Calculated properties

| Formula | Symmetry | Case | Theory | Remark | Result |
|---|---|---|---|---|---|
| TiN(001)/monoclinic HfO2(010)/TiN(001) capacitor with excess oxygen (7.5 atoms/nm²) | - | O atom (bonded to 3 Hf at 2.06 to 2.17 Å; 2.7 Å from the defect's centre; 4.7 Å into the monoclinic HfO2(010) from the electrode's outer plane) at Ti on Hf's site (2.9 Å into the monoclinic HfO2(010) from the electrode's outer plane) in a stack | PBEsol ΔSCF on r2SCAN geometries | atoms' shifts narrowly missed their lab check; one small model of the interface | defect-induced shift in the O 1s binding energy of the same atom -0.28 eV; O 1s core-level shift in the initial-state approximation, with respect to the same atom in the absence of the defect -0.23 eV; final-state component of the O 1s CLS vs. the same atom in the defect-free cell -0.05 eV |
| non-crystalline In–Ga–Zn oxide with [In]:[Ga]:[Zn] = 2:1:3 | - | O atom (of a hydroxyl; neighbours Zn at 2.01 Å (which has 4 O), Zn at 2.05 Å (4 O), In at 2.42 Å (5 O); H at 0.997 Å; 1.0 Å from the defect) at an O vacancy holding two H (charge +2; as one H on metal and a hydroxyl; the missing O was bonded to 2 In and 2 Zn; nearest metals In at 2.1 Å, In at 2.2 Å, Zn at 2.6 Å, Zn at 3.1 Å and Zn at 3.2 Å) | r2SCAN ΔSCF | a learned potential made the glass; without the cell's charged background, about 0.2 eV higher per unit of positive charge | O 1s core-level binding energy shift relative to the O average in the defect-free film 1.67 eV |
| Al2O3/Si(001) | - | O atom (bonded to 1 Si at 1.58 Å and 1 Al at 1.77 Å with an angle of 148°; 3.0 Å from the defect's centre; 0.2 Å into the amorphous Al2O3 from the interface) at a Si dangling bond (backed by two Si and one O) with P in place of the Si (charge -2; 0.5 Å into the Si from the interface) in a stack | HSE06 ΔSCF | atoms' shifts narrowly missed their lab check; one small model of the interface; includes a wider rearrangement of the stack; the defect has rebonded away from its first site | defect-induced shift in the O 1s binding energy of the same atom -2.02 eV |
| HfO2/Si(001) | - | O atom (bonded to 4 Hf at 2.04 to 2.41 Å; 2.6 Å from the defect's centre; 3.4 Å into the amorphous HfO2 from the interface) at an O vacancy (charge 0; 2.7 Å into the amorphous HfO2 from the interface) in a stack | HSE06 ΔSCF | atoms' shifts narrowly missed their lab check; one small model of the interface | O 1s BE shift (reference: mean peak position inside the amorphous HfO2, defect absent) -0.30 eV |
| amorphous In-Ga-Zn oxide (In:Ga:Zn = 2:3:1) | - | O atom (of a hydroxyl; neighbours Ga at 2.02 Å (which has 5 O), Ga at 2.04 Å (6 O), Ga at 2.23 Å (5 O); H at 0.969 Å; 0.97 Å from the defect) at interstitial H (charge -1; as a hydroxyl; nearest metals Ga at 2.4 Å, Ga at 2.5 Å, In at 2.6 Å, Ga at 2.7 Å and In at 2.9 Å) | LAK ΔSCF on r2SCAN geometries | a learned potential made the glass; it may ionize in a larger cell; metals trap two of the electrons, and in HSE06 such forms are almost never as stable as charge +1; without the cell's charged background, about 0.2 eV higher per unit of positive charge | O 1s core-level binding energy shift relative to the O average in the defect-free film 1.46 eV |
| non-crystalline In-Ga oxide of metal composition In:Ga = 1:1 | - | O atom (neighbours Ga at 1.88 Å (which has 4 O), In at 2.04 Å (4 O), In at 2.18 Å (5 O); 2.31 Å from the defect) at an O vacancy holding one H (charge +1; as H on metal; the missing O was bonded to 3 In and 1 Ga; nearest metals In at 2.0 Å, In at 2.1 Å, Ga at 2.4 Å, In at 2.6 Å and In at 3.8 Å) | r2SCAN ΔSCF | not checked against measurements; a learned potential made the glass; without the cell's charged background, about 0.2 eV higher per unit of positive charge | O 1s core-level binding energy shift relative to the O average in the defect-free film 0.27 eV |
| non-crystalline In–Ga–Zn oxide with [In]:[Ga]:[Zn] = 1:4:1 | - | O atom (neighbours Ga at 1.91 Å (which has 6 O), Zn at 1.99 Å (5 O), In at 2.10 Å (6 O)), defect-free, quenched sample 4 | r2SCAN ΔSCF | not checked against measurements; a learned potential made the glass | O 1s core-level binding energy shift relative to the O average in the defect-free film -0.99 eV |
| a-HfO2/a-In2O3 stack | - | O atom (bonded to 1 H at 0.97 Å and 2 In at 2.08 to 2.19 Å; bonded to the added H; 3.2 Å into the amorphous In2O3 from the interface) at an In vacancy with added 3 H (charge +2; 3.5 Å into the amorphous In2O3 from the interface) in a stack | PBEsol ΔSCF on HSE06 geometries | atoms' shifts narrowly missed their lab check; one small model of the interface; includes a wider rearrangement of the stack | defect-induced shift in the O 1s binding energy of the same atom 1.78 eV; O 1s core-level shift in the initial-state approximation, with respect to the same atom in the absence of the defect 0.87 eV; final-state component of the O 1s CLS vs. the same atom in the defect-free cell 0.91 eV |
| amorphous HfO2 on amorphous SiO2 | - | O atom (bonded to 3 Hf at 1.99 to 2.24 Å; 3.6 Å from the defect's centre; 3.1 Å into the amorphous HfO2 from the interface) at interstitial O (charge +2; 5.4 Å into the amorphous HfO2 from the interface) in a stack | HSE06 ΔSCF | atoms' shifts narrowly missed their lab check; one small model of the interface; includes a wider rearrangement of the stack | defect-induced shift in the O 1s binding energy of the same atom 0.18 eV |
| non-crystalline Ga-Zn oxide of metal composition Ga:Zn = 1:2 | - | O atom (neighbours Ga at 1.87 Å (which has 4 O), Ga at 1.95 Å (4 O), Zn at 2.07 Å (4 O), Zn at 2.16 Å (4 O); 2.89 Å from the defect) at an O vacancy (charge +2; the missing O was bonded to 3 Zn; nearest metals Zn at 2.1 Å, Zn at 2.7 Å, Zn at 2.7 Å, Ga at 3.2 Å and Zn at 3.3 Å) | LAK ΔSCF on r2SCAN geometries | not checked against measurements; a learned potential made the glass; includes a lasting rearrangement of the glass; without the cell's charged background, about 0.2 eV higher per unit of positive charge | O 1s core-level binding energy shift relative to the O average in the defect-free film 0.69 eV |
| amorphous Al2O3 film with TiN(001) top and bottom electrodes and 5.2 × 10¹⁴ cm⁻² of extra oxygen | - | O atom (bonded to 3 Al at 1.87 to 1.93 Å and 1 Ti at 2.20 Å; bonded to the added Al; 2.1 Å into the amorphous Al2O3 from the electrode's outer plane) at Al on N's site (2.1 Å into the amorphous Al2O3 from the electrode's outer plane) in a stack | PBEsol ΔSCF on r2SCAN geometries | atoms' shifts narrowly missed their lab check; one small model of the interface; the stack has a lower, rebuilt form; includes a wider rearrangement of the stack; atoms move off their sites; the shift's zero is unsure by a few tenths of an eV | O 1s CLS vs. the mean BE 3–5.5 Å from the metal in defect-free a-Al2O3 1.12 eV; initial-state contribution to the O 1s core-level shift relative to the average line 3 to 5.5 Å from the metal in defect-free amorphous Al2O3 1.58 eV; final-state (screening) contribution to the O 1s binding-energy shift with respect to the mean peak position 3–5.5 Å from the metal in amorphous Al2O3 without the defect -0.46 eV |
| SiO2-covered Si3N4 | - | O atom (bonded to 1 Si at 1.62 Å and 1 As at 1.90 Å with an angle of 119°; bonded to the added As; 0.8 Å into the amorphous Si3N4 from the interface) at a Si dangling bond (backed by two N and one O) with As in place of the Si (charge -2; at the interface) in a stack | PBEsol ΔSCF on HSE06 geometries | atoms' shifts narrowly missed their lab check; one small model of the interface; includes this model's interface dipole | O 1s BE shift (reference: mean peak position inside the amorphous SiO2, defect absent) -3.08 eV; initial-state component of the O 1s binding-energy shift, referenced to the average peak position inside the pristine a-SiO2 -1.80 eV; core-hole relaxation contribution to the O 1s chemical shift vs. the defect-free a-SiO2 interior average -1.28 eV |
| non-crystalline In–Ga–Zn oxide with [In]:[Ga]:[Zn] = 5:1:3 | - | O atom (of a hydroxyl; neighbours Zn at 2.20 Å (which has 5 O), In at 2.25 Å (6 O), In at 2.32 Å (5 O), In at 2.46 Å (6 O); H at 0.975 Å; 0.98 Å from the defect) at interstitial H (charge +1; as a hydroxyl; nearest metals Zn at 2.6 Å, In at 2.6 Å, In at 2.7 Å, In at 2.7 Å and In at 2.8 Å) | LAK ΔSCF on r2SCAN geometries | a learned potential made the glass; without the cell's charged background, about 0.2 eV higher per unit of positive charge | O 1s core-level binding energy shift relative to the O average in the defect-free film 1.71 eV |
| hexagonal boron nitride | - | O_N–C_B center, at the measured lattice, charge 0, atom: O with 2 B at 1.39 Å, part of the defect | PBEsol ΔSCF on r2SCAN geometries | such values missed their lab check | O 1s core-level binding energy shift relative to substitutional O on the N site in charge state +1 -4.08 eV |
| beta-Ga2O3 | C2/m | In on Ga's site next to interstitial Li, charge +1, on the Ga site with 6 O at 1.94 to 2.07 Å, atom: O with 1 Li at 1.81 Å, 2 Ga at 1.86 to 2.02 Å and 1 In at 2.12 Å, 1.8 Å from the defect | r2SCAN ΔSCF | such values missed their lab check | O 1s core-level shift relative to the same site in the perfect crystal 0.51 eV; O 1s binding energy minus its site-averaged value in the defect-free lattice 0.29 eV; O 1s initial-state CLS vs. the equivalent site in defect-free bulk 0.50 eV; final-state term of the O 1s CLS (referenced to the equivalent site in the defect-free bulk) 0.01 eV |
| non-crystalline In-Zn oxide of metal composition In:Zn = 1:1 | - | O atom (neighbours Zn at 1.96 Å (which has 4 O), Zn at 1.98 Å (4 O), In at 2.09 Å (5 O), In at 2.28 Å (6 O)), defect-free, quenched sample 7 | HSE06 ΔSCF on r2SCAN geometries | not checked against measurements; a learned potential made the glass | O 1s core-level binding energy shift relative to the O average in the defect-free film 0.41 eV |
| clean hexagonal La2O3(0001) | - | surface O atom (bonded to 4 La; 1.1 Å below the adsorbate-free surface's top heavy atom) beside reacted SiHCl3 (split into Cl2HSi (on La and O) and Cl (on La)), coverage 0.83 per nm² | r2SCAN ΔSCF on r2SCAN+rVV10 geometries | its lab check passed, but had no case like this; the substrate's O line converged slowly; other products may be lower; a little less sure, as it converged slowly | ΔEB(O 1s) relative to the substrate line -0.21 eV; core-hole screening contribution to the O 1s BE shift relative to the substrate signal 0.13 eV |
| hydroxylated α-Al2O3(0001) (15.3 bridging OH/nm²) | - | O atom (in CH3AlClO3; bonded to 2 O) of the adsorbed product of the step O-AlMeCl* + O3 → O-AlCl(CH2-OOOH)* (earlier: AlMe2Cl monomer binds at O-H and loses Me as CH4), coverage 0.73 per nm² | r2SCAN ΔSCF on r2SCAN+rVV10 geometries | not checked against measurements; the product may have lower forms; less sure, as electrons probably drifted into a level that the hole pulls down | O 1s BE shift relative to gas-phase O3, O bonded to 2 O -8.36 eV; final-state part of the O 1s core-level shift relative to O bonded to 2 O in gas-phase O3 -2.17 eV |
| non-crystalline In-Ga oxide of metal composition In:Ga = 1:5 | - | O atom (neighbours Ga at 1.86 Å (which has 4 O), Ga at 1.87 Å (5 O), Ga at 2.09 Å (5 O)), defect-free, quenched sample 3 | r2SCAN ΔSCF | not checked against measurements; a learned potential made the glass | O 1s core-level binding energy shift relative to the O average in the defect-free film -0.10 eV |
| gaseous trifluoroacetic acid (CF3COOH) | - | O atom (bonded to H and C), isolated molecule | all-electron r2SCAN ΔSCF on r2SCAN+rVV10 geometries | - | O 1s binding energy shift relative to O bonded to 2 H in gas-phase H2O 1.46 eV |
| amorphous HfO2 on amorphous InGa3Zn2O8 | - | O atom (bonded to 2 Ga at 1.80 to 1.91 Å and 1 Zn at 1.95 Å; 2.7 Å from the defect's centre; 5.6 Å into the amorphous InGa3Zn2O8 from the other interface) at an O vacancy with added N (charge 0; spin moment 1 μB; 6.4 Å into the amorphous InGa3Zn2O8 from the interface) in a stack | r2SCAN ΔSCF on HSE06 geometries | atoms' shifts narrowly missed their lab check; one small model of the interface; the mean of any spin-split line | defect-induced shift in the O 1s binding energy of the same atom -0.04 eV |
| non-crystalline Ga-Zn oxide of metal composition Ga:Zn = 1:1 | - | O atom (of those within 4 Å) whose 1s level changes most at an O vacancy holding one H (charge +1) | LAK ΔSCF on r2SCAN geometries | not checked against measurements; a learned potential made the glass; without the cell's charged background, about 0.2 eV higher per unit of positive charge; some sites include a lasting rearrangement of the glass | site-averaged O 1s CLS (24 sites, site BE minus mean O BE in the defect-free film) 0.30 eV; O 1s binding energy minus its mean over O atoms in the defect-free film, lowest of 24 sites -0.55 eV; O 1s core-level binding energy shift relative to the O average in the defect-free film (maximum over 24 sites) 0.90 eV; average O 1s binding energy of the 9 sites bonded to 2 Ga and 1 Zn minus the average for O in the defect-free film 0.29 eV; average O 1s binding energy of the 6 sites bonded to 2 Ga and 2 Zn minus the average for O in the defect-free film 0.41 eV; O 1s XPS binding-energy shift from the element's average in the defect-free film (mean over the 4 sites 3-fold coordinated by Ga) 0.53 eV |
| non-crystalline In-Zn oxide of metal composition In:Zn = 1:3 | - | O atom (of a hydroxyl; neighbours Zn at 2.02 Å (which has 4 O), Zn at 2.06 Å (4 O), In at 2.20 Å (5 O); H at 0.990 Å; 0.99 Å from the defect) at interstitial H (charge +1; as a hydroxyl; nearest metals Zn at 2.4 Å, Zn at 2.4 Å, Zn at 2.6 Å, Zn at 2.6 Å and In at 2.6 Å) | r2SCAN ΔSCF | a learned potential made the glass; without the cell's charged background, about 0.2 eV higher per unit of positive charge | O 1s core-level binding energy shift relative to the O average in the defect-free film 1.86 eV |
| bare RuAl (110) substrate | - | O atom (bonded to C; O-C 1.18 Å; one of 2 alike) of intact adsorbed dicobalt hexacarbonyl tert-butylacetylene, coverage 1.00 per nm² | r2SCAN ΔSCF on r2SCAN+rVV10 geometries | not checked against measurements; partly dissociated, with a bond stretched by over 18%; at best metastable, as a reacted form is lower | ΔEB(O 1s) + Φ(adsorbate-free surface), relative to gaseous Co2(CO)6(HC≡CtBu), O bonded to C -4.03 eV; initial-state part of the O 1s shift (relative to O bonded to C in gaseous CCTBA, after adding the adsorbate-free surface's work function) -1.33 eV; final-state (screening) part of the O 1s shift (relative to O bonded to C in gaseous CCTBA, after adding the adsorbate-free surface's work function) -2.70 eV |